Simulation summary

CdMg<sub>3</sub>SeTe<sub>3</sub> (R3m, no. 160), at a pressure of 2 GPa
functional: PBEsol
remark: without LO-TO splitting
ω<sub>max</sub>(Γ): 319 cm⁻¹